PET-OMAD-S (machine-learned potential) gives CdAu2Al (Cm) a lowest Γ-point phonon frequency excluding acoustic modes (imaginary reported as negative) of 60.18 cm⁻¹.
PBEsol gives tetragonal PdCuZn (I4mm) a lowest Γ-point phonon frequency excluding acoustic modes (imaginary reported as negative) of 165.0 cm⁻¹.
EAM (force field) predicts that tetragonal Ti$_{4}$TaCo$_{3}$ (P4/mmm) (-0.8% uniaxial strain along [110]) has a lowest Γ-point phonon frequency excluding acoustic modes (imaginary reported as negative) of 77.80 cm⁻¹.
r2SCAN predicts that orthorhombic Nb$_{5}$Cr (Cmmm) (-3.6% biaxial strain in the (010) plane) has a lowest Γ-point phonon frequency excluding acoustic modes (imaginary reported as negative) of 115.4 cm⁻¹.
PET-MAD-S 1.6 (machine-learned potential) predicts that ScPdCuSn (F-43m) has a lowest Γ-point phonon frequency excluding acoustic modes (imaginary reported as negative) of 92.86 cm⁻¹.
PBEsol gives TaWAl (Fmm2) a lowest Γ-point phonon frequency excluding acoustic modes (imaginary reported as negative) of 81.45 cm⁻¹, an electron-phonon coupling strength λ of 0.379 and an electron MFP at room temperature of 6.142 nm.
LDA gives cubic Hf$_{4}$C (Pm-3m) a lowest Γ-point phonon frequency excluding acoustic modes (imaginary reported as negative) of 93.01 cm⁻¹.
PBEsol gives cubic VCu$_{3}$ (Pm-3m) a lowest Γ-point phonon frequency excluding acoustic modes (imaginary reported as negative) of 167.6 cm⁻¹.
PBEsol predicts that rhombohedral InGa$_{4}$As$_{2}$P$_{3}$ (R3m) (on the lattice of InAl4As2P3) has a lowest Γ-point phonon frequency excluding acoustic modes (imaginary reported as negative) of 43.37 cm⁻¹.
PBEsol predicts that wolframite-type scandium tantalate (+0.75% biaxial strain in the (010) plane) has a lowest Γ-point phonon frequency excluding acoustic modes (imaginary reported as negative) of 111.3 cm⁻¹.
r2SCAN predicts that ScCo2Hf (Fm-3m) has a lowest Γ-point phonon frequency excluding acoustic modes (imaginary reported as negative) of 170.0 cm⁻¹.
PBEsol gives tetragonal ScTiZr$_{6}$Cu$_{4}$ (I4mm) (+1.2% biaxial strain in the (001) plane) a lowest Γ-point phonon frequency excluding acoustic modes (imaginary reported as negative) of 72.18 cm⁻¹.
PBEsol predicts that Mg2Al3InO8 (Cm) has a lowest Γ-point phonon frequency excluding acoustic modes (imaginary reported as negative) of 48.94 cm⁻¹, an average high-frequency dielectric constant of 3.694 and a direction-averaged n(0) of 1.922.
MACE-MPA-0 (machine-learned potential) gives trigonal LaSnSbSe$_{6}$ (P312) a lowest Γ-point phonon frequency excluding acoustic modes (imaginary reported as negative) of 28.27 cm⁻¹.
PET-OMAD-S+D3(BJ) (machine-learned potential) gives orthorhombic AlInSbBi (Pmm2) a lowest Γ-point phonon frequency excluding acoustic modes (imaginary reported as negative) of 37.53 cm⁻¹.
BEEF-vdW gives tetragonal HfPtNi$_{2}$ (P4/mmm) a lowest Γ-point phonon frequency excluding acoustic modes (imaginary reported as negative) of 106.2 cm⁻¹.
PBEsol gives tetragonal PdNi$_{2}$Tl (P4/mmm) a lowest Γ-point phonon frequency excluding acoustic modes (imaginary reported as negative) of 98.52 cm⁻¹.
PBEsol gives monoclinic TiTaSi$_{2}$ (P2/m) a lowest Γ-point phonon frequency excluding acoustic modes (imaginary reported as negative) of -66.71 cm⁻¹.
PBEsol predicts that MnCo4Ga3 (R-3m) (-1.2% biaxial strain in the (0001) plane) has a lowest Γ-point phonon frequency excluding acoustic modes (imaginary reported as negative) of 138.3 cm⁻¹.
rev-vdW-DF2 gives monoclinic Bi$_{2}$S$_{2}$Te (C2/m) (-1.5% uniaxial strain along [100]) a lowest Γ-point phonon frequency excluding acoustic modes (imaginary reported as negative) of 46.55 cm⁻¹.
SevenNet-l3i5 (machine-learned potential) predicts that orthorhombic K$_{2}$SrCdBiSb (I2$_{1}$2$_{1}$2$_{1}$) has a lowest Γ-point phonon frequency excluding acoustic modes (imaginary reported as negative) of 32.36 cm⁻¹.
PET-OMat-S (machine-learned potential) gives orthorhombic Hf$_{2}$PbGeO$_{8}$ (Cmm2) a lowest Γ-point phonon frequency excluding acoustic modes (imaginary reported as negative) of 73.25 cm⁻¹, a directionally averaged lattice thermal conductivity κ$_{L}$ at room temperature of 8.823 W/m-K and an average lattice thermal conductivity of the isotopically pure crystal at room temperature of 8.860 W/m-K.
PBEsol predicts that zinc-blende cadmium selenide (+2% biaxial strain in the (110) plane) has a lowest Γ-point phonon frequency excluding acoustic modes (imaginary reported as negative) of 159.9 cm⁻¹, a directionally averaged lattice thermal conductivity κ$_{L}$ at room temperature of 9.094 W/m-K and an average lattice thermal conductivity of the isotopically pure crystal at room temperature of 9.388 W/m-K. When unstrained CdSe (P63mc) is measured, the thermal conductivity is 9 W/(m K) (300 K, approximate).
vdW-DF3-opt2 gives La2SSeH2 (P-3m1) a lowest Γ-point phonon frequency excluding acoustic modes (imaginary reported as negative) of 97.41 cm⁻¹.
PBEsol gives tetragonal Y$_{2}$LuAlO (P4/mmm) (at 10 GPa) a lowest Γ-point phonon frequency excluding acoustic modes (imaginary reported as negative) of 131.0 cm⁻¹.
HSE06 predicts that Sr4CaTe5 (I4/mmm) has a lowest Γ-point phonon frequency excluding acoustic modes (imaginary reported as negative) of 32.10 cm⁻¹.
PBEsol predicts that tetragonal HfTaW$_{2}$Mo$_{4}$ (P4/mmm) has a lowest Γ-point phonon frequency excluding acoustic modes (imaginary reported as negative) of 106.5 cm⁻¹, a phonon-limited in-plane resistivity ρ$_{ab}$ at room temperature of 5.086 micro-ohm cm, a phonon contribution to the c-axis resistivity at room temperature of 4.976 micro-ohm cm, an electron-phonon coupling strength λ of 0.259 and an electron MFP at room temperature of 15.76 nm.
PBEsol predicts that monoclinic Cu$_{2}$HgGeSSe$_{3}$ (Cm) has a lowest Γ-point phonon frequency excluding acoustic modes (imaginary reported as negative) of 36.07 cm⁻¹.
SevenNet-l3i5 (machine-learned potential) gives monoclinic Li$_{2}$CdGeSe$_{2}$Te$_{2}$ (C2) a lowest Γ-point phonon frequency excluding acoustic modes (imaginary reported as negative) of 43.12 cm⁻¹.
HSE06 gives monoclinic ZnTeO$_{4}$ (P2/c) (+3.6% biaxial strain in the (010) plane, other dimensions held) a lowest Γ-point phonon frequency excluding acoustic modes (imaginary reported as negative) of 78.60 cm⁻¹.
r2SCAN predicts that rhombohedral MgCd$_{2}$WO$_{6}$ (R3) (+3% shear strain between [0001] and [11-20]) has a lowest Γ-point phonon frequency excluding acoustic modes (imaginary reported as negative) of 42.74 cm⁻¹, an average high-frequency dielectric constant of 4.904 and a direction-averaged n(0) of 2.214.
r2SCAN predicts that tetragonal Ba$_{2}$Ca$_{2}$As$_{2}$O (I4/mmm) has a lowest Γ-point phonon frequency excluding acoustic modes (imaginary reported as negative) of 68.76 cm⁻¹, a directionally averaged lattice thermal conductivity κ$_{L}$ at room temperature of 3.481 W/m-K, a phonon thermal conductivity κ$_{ph}$ in the plane normal to c at room temperature of 4.292 W/m-K and an average lattice thermal conductivity of the isotopically pure crystal at room temperature of 3.506 W/m-K.